Simulation summary

With PBEsol, we obtain for BaCuO<sub>2</sub> in Cmcm, no. 63 a volume per atom of 16.2 Å^3/atom.